First-principles data

mBJ predicts that monoclinic In₂Ge₂O₇ has a calculated largest E_g near the Fermi energy of 4.310 eV and a calculated energy separation between the highest filled and lowest empty states of 4.310 eV. As measured, it has a band gap of 4.43 eV.